Simulation summary

r²SCAN with hybrid band edges predicts that a-Zr0.9Ga0.1O1.95 on a GaP substrate (remark: a learned potential made the glass; this method failed its lab check) has a conduction band offset (CBO, Zr0.9Ga0.1O1.95 relative to GaP) of 0.969 eV and a valence band offset (VBO, hole barrier) of 2.44 eV.
r²SCAN+rVV10 predicts that P63/mmc WSe2(0001) on P-3m1 Ge2Sb2Te5(0001) has a work of separation (WoS) of 0.29 J m⁻², a smallest cross-interface atomic separation of 3.66 Å and an interface dipole (ID) of -0.01 eV.
r2SCAN predicts that a crystalline Zr3TiN4 electrode on a-HfO2 (remark: a learned potential made the glass) has a separated-electrode WF of 2.387 eV and an unrelaxed work of separation of 2.234 J m⁻².
r²SCAN+rVV10 gives a Ge2ON2(100) [Cmc21]/Ba3V2O8(0001) [R-3m] junction a work of separation (WoS) of 0.47 J m⁻², a smallest cross-interface atomic separation of 2.61 Å and an interface dipole (ID) of 3.30 eV.
r²SCAN+rVV10 predicts that Cmcm ZrGe2(010) on Pnma NiGe(001) has a work of separation (WoS) of 2.50 J m⁻², a smallest cross-interface atomic separation of 2.42 Å and a CPD of -0.19 eV.
r2SCAN predicts that C substituting for Si at the NiSi2(001)/Si(001) interface (1.69 x 10^14 cm^-2) (remark: another sort of site lies lower; an idealized interface; this method failed its lab check) has an electron barrier height of 0.36 eV and a barrier height for hole injection from the contact of 0.42 eV.
r²SCAN+rVV10 with HSE06 band edges predicts that Rh(110) [Fm-3m] on SnSe2(0001) [P-3m1] (remark: this method failed a lab check: a barrier's change between two metals on one substrate) has an n-type barrier height of 0.16 eV and a p-type barrier height of 1.11 eV.
r²SCAN+rVV10 with HSE06 band edges gives CsCl(110) [Pm-3m] on top of MoS2(0001) [P63/mmc] a VBO (CsCl relative to MoS2) of -1.08 eV and a CBO (CsCl relative to MoS2) of 4.06 eV.
r²SCAN+rVV10 gives a MoS2(0001) [P63/mmc]/AlP(110) [F-43m] junction a work of separation (WoS) of 0.25 J m⁻², a smallest cross-interface atomic separation of 3.32 Å and an interface dipole (ID) of 0.06 eV.
r²SCAN with HSE06 band edges gives In on F-terminated diamond(001) (remark: this method failed its lab check) an n-type barrier height of 1.02 eV and a p-type barrier height of 4.28 eV.
r²SCAN+rVV10 predicts that an AuZn(100) [Pm-3m]/YN(100) [Fm-3m] junction has a smallest cross-interface atomic separation of 2.03 Å and an interface dipole (ID) of 1.71 eV.
r²SCAN+rVV10 with HSE06 band edges predicts that Pb2ZrTiO6(110) [I4mm] [perovskite (100)] on top of PbTiO3(100) [P4mm] has a VBO (Pb2ZrTiO6 relative to PbTiO3) of 0.01 eV.